{"formula": "CaScAl3O7", "sg": "Cc", "xc": "DFT-HSE06", "HSE06 Fermi surface complexity factor for electrons": 1, "HSE06 conduction-band effective mass in the light-mass direction [m₀]": 0.46, "HSE06 conduction-band effective mass in the heavy-mass direction [m₀]": 0.53, "minimum vertical separation between the two lowest conduction bands near the CBM (HSE06) [eV]": 0.96, "assured Fermi surface complexity factor for electrons from HSE06": 1, "assured electron density-of-states effective mass (HSE06) [m₀]": 0.49}
{"formula": "Cu₂C₃S₃", "sg": "P1̄, triclinic", "case": "neutral sulfur monovacancy (V(S))", "xc": "DFT-r2SCAN", "net moment change per monovacancy (ΔM_vac) [μB]": 0.00}
{"formula": "cesium gallium arsenide Cs₃Ga₁₃As₁₀", "sg": "R3̄, rhombohedral", "xc": "DFT-PBEsol", "bulk elastic modulus [GPa]": 50}
{"formula": "Ca₂La₂NiO₆(O₂)", "sg": "P2₁/c, monoclinic", "xc": "HSEsol", "calculated smallest direct gap [eV]": 2.92, "calculated Eg^SOC [eV]": 2.86, "density [g/cm³]": 5.59, "energy above the convex hull of competing phases [meV per atom]": 40}